DFT results

r2SCAN+rVV10 on rescaled r2SCAN geometries run on RuO2 (P42/mnm), H trapped at a vacancy of O, H next to 3 Ru and 1 O, including the vacancy's formation, H taken from H2 gas, removed O referred to the pure element (remark: not checked against measurements; run without spin, though r2SCAN would give the crystal moments) finished: solution energy (without zero-point energy) = 2.70 eV, solution energy (with zero-point energy from r2SCAN) = 2.74 eV
LAK on r2SCAN geometries run on amorphous 2:1:1 indium-gallium-zinc oxide, Ga atom (bonded to 4 O; 3.55 Å from the defect) at an O vacancy holding two H (charge +2; as one H on metal and a hydroxyl; the missing O was bonded to 2 Ga and 1 Zn; nearest metals Ga at 1.8 Å, Ga at 1.9 Å, Zn at 2.1 Å, Ga at 2.5 Å and Ga at 3.7 Å) (remark: such values missed their lab check; a learned potential made the glass) finished: quadrupole coupling C_Q of ⁷¹Ga = 17.7 MHz
r²SCAN run on indium-doped 4H-SiC (P6_3mc) containing 1.3×10²¹ cm⁻³ of substitutional In_Si (2.78% of that sublattice), ordered array of neutral impurities on hexagonal (h) sites, 4 nearest-neighbor C, pure host's r2SCAN lattice, local symmetry 3m, spin-orbit coupling neglected (remark: not checked against measurements; another form is close in energy, and other methods may prefer it; its carriers are neither clearly free nor bound) finished: shift on doping of the lowest level into which the conduction band edge splits (minority spin) = 0.054 eV, spectral weight of the lowest level into which the conduction band edge splits (minority spin) = 80 %, shift on doping of the second-lowest level into which the conduction band edge splits (minority spin) = 0.271 eV, spectral weight of the second-lowest level into which the conduction band edge splits (minority spin) = 17 %
r2SCAN+rVV10 run on a 2-atom Mn cluster on monolayer WSe2, lowest flat-lying form finished: shortest Mn-Mn distance within the cluster = 2.66 Å, shortest distance to a surface Se atom = 2.69 Å, net Bader charge on the cluster = 0.77 e, net Hirshfeld spin moment on the cluster = 9.6 μB, adhesion energy against the free cluster frozen in this shape (positive if bound) = 1.33 eV
ωB97M-V//ωB97X-D3(BJ) run on dissociation of HfHCl into HfCl and H in the gas phase (remark: not checked against measurements; spin-contaminated) finished: bond dissociation energy at 0 K = 2.88 eV
HSE06 run on interstitial O in non-crystalline In-Ga oxide of metal ratio In:Ga = 3:1, site forming a peroxide in charge state 0, one O bonded to Ga (1.96 Å) and In (2.20 Å), the other to Ga (1.88 Å) and In (2.56 Å) (remark: a learned potential made the glass; not checked against measurements, and a related check on crystals missed; a single hole may be bound too weakly; one site in one model) finished: transition level below conduction band (0/-1) = 0.27 eV, transition level below conduction band (-1/-2) = 1.06 eV, transition level above valence band (0/-1) = 2.01 eV, transition level above valence band (-1/-2) = 1.21 eV
rev-vdW-DF2 on r2SCAN+rVV10 geometries run on hydrogenated amorphous silicon (a-Si:H) containing 10% hydrogen (H12Si108 supercell), one H2 molecule, in the bottleneck ring (7 Si) of one supercell, centered 1.97 Å from the nearest atom of the undistorted network, nearest contact 1.94 Å (H–Si) (remark: not checked against measurements; a learned potential made the glass; for the intact gas, which may also react with the glass) finished: barrier to permeation (highest point of the easiest path through the glass, relative to the free gas) = 1.54 eV, barrier to diffusion (highest point of the easiest path through the glass, relative to the lowest site) = 1.61 eV
ωB97M-V//PBE0-D3(BJ) run on gas-phase reaction Cr(CO)5(NMe3) → Cr(CO)4(NMe3) + CO (remark: this method missed its lab check) finished: bond dissociation enthalpy at 298 K = 134.0 kJ/mol, Gibbs energy of reaction at 298 K and 1 bar = 80 kJ/mol, Gibbs energy of reaction at 500 K and 1 bar = 42 kJ/mol, Gibbs energy of reaction at 700 K and 1 bar = 5 kJ/mol